Within LDA, rock-salt ZrS (space group #225) (remark: doubtful: it includes the strain energy of another functional's geometry) is found to have an enthalpy of formation of -1.70 eV atom⁻¹.

GeSb (space group #216) was studied in r2SCAN, where its total density of states (TDOS) at E$_F$ equals 1.098 states/eV per atom and its mean Fermi velocity ⟨v$_F$⟩ equals 4.509 10⁵ m/s.

PtPbS$_4$ (space group #164) was studied in PBE+D3(BJ) (remark: without LO-TO splitting), where its ω$_{max}$(Γ) equals 309 cm⁻¹.

SnMgO$_2$ (space group #156) (constrained to the MgZnO$_2$ lattice) was studied in LDA, where its DOS within ~0.2 eV of E$_F$ equals 0.032 states/eV per atom.

Within GFN1-xTB (tight binding), Ge$_3$Si$_5$ (space group #6) ([100] axis strained uniaxially by -2.4%) is found to have a volume of 22.5 Å^3/atom.

Within PBEsol, Heusler InNi$_2$Ti ((001) in-plane biaxial strain of +0.75%) is found to have a volume of 13.8 Å^3/atom.

GeZrO$_4$ (space group #14) was studied in PBE, where its density equals 5.556 g/cm3, its nearest-neighbor distance averaged over all atoms equals 1.947 Å, its lattice parameter a equals 5.583 Å, its cell parameter along the b axis equals 4.708 Å, its unit cell dimension c equals 5.564 Å and its cell angle beta (conventional cell) equals 111.3 degrees.

Sc2TlP3 (space group P-6m2) was studied in r2SCAN, where its enthalpy of formation equals -0.80 eV atom⁻¹.